Computed values

compound	symmetry	case	method	result	lab value
CrFeGe	#139	-	r2SCAN	formation energy -0.03 eV/atom	-
Fe3Pd4Al8	#139	-	r2SCAN	largest atomic moment 2.06 μB; magnetisation 0.08 T; size of the spin polarisation at Fermi level 11 %; lead of parallel spins over the best other order -101.4 meV per magnetic atom	-
Ba4Ag2PbBi2Po2Te4	R-3m	-	r²SCAN+rVV10	magnetic moment 0.00 μB/atom	-
Heusler Co2FeSi	-	(210) surface	r2SCAN	surface energy 2.68 J/m2	-
BaIr2O6	P-31m	-	r2SCAN	density 7.55 g/cm³; energy above competing phases 21 meV/atom; cohesive energy 5.11 eV/atom	-
SnW2Se6	#143	-	r²SCAN+rVV10	formation energy -0.55 eV/atom	-
Ta3Ni4Sn4	#121	(110) surface, spin-restricted	r2SCAN	surface energy 1.91 J/m2	-
MgNiFeSnSe4	#47	-	r²SCAN+rVV10	volume 21.5 Å³/atom	-
Bi2VO4	#14	-	r²SCAN+U+rVV10	theoretical band gap 0.00 eV	-
TiSbCO5	Cmce	-	r²SCAN+U+rVV10	density 3.93 g/cm³; energy above competing phases 85 meV/atom	-
Zr2Mn3Si	#194	-	r2SCAN	formation energy -0.40 eV/atom	-
Mo2FeBe2	#127	-	r2SCAN	formation energy -0.10 eV/atom	-
Ga2SnTe	#122	-	r²SCAN+rVV10	shear modulus 27 GPa; Young's modulus 67 GPa	-
Sr2Mg3S5	#31	-	r2SCAN	volume 24.6 Å³/atom	-
Mn2Ir	#63	double counting: fixed, kelvin: 600	r²SCAN+DMFT at 600 K with a fixed double counting	magnetic ions' share of the states at the poorer edge of the gap by DMFT, taken as 0 if there is no gap or a wide band sets it 0.00 %	-
Zn2CoMnO4	#156	-	r²SCAN+U	magnetic moment 0.00 μB/atom	-
Sn3Sb2Se3	#221	(100) surface	r²SCAN+rVV10	surface energy 0.34 J/m2	-
RuIrO3	#14	-	r2SCAN	density 10.31 g/cm³; energy above competing phases 77 meV/atom; cohesive energy 5.32 eV/atom; states at Fermi level 0.44 per eV per atom	-
rock-salt HfN	Fm-3m	-	r2SCAN	shear modulus 164 GPa; Young's modulus 413 GPa	shear modulus 202 GPa (cubic), Young's modulus 420 GPa (ceramic, 298 K, stoichiometric, porosity unknown)
Ag2TaXeF11	#8	-	HSE06	theoretical least direct gap 2.41 eV	-
Li2Al2CrO5	#12	-	r²SCAN+U	largest atomic moment 3.05 μB; magnetisation 0.52 T	-
AgHgSe2	#166	-	r²SCAN+rVV10	relative energy of the chalcopyrite form 46 meV per atom	-
CuGaGeP3	#1	-	r²SCAN+rVV10	magnetic moment 0.00 μB/atom	-
Co5AlSi2	#71	(114) surface	PBEsol	surface energy 2.07 J/m2	-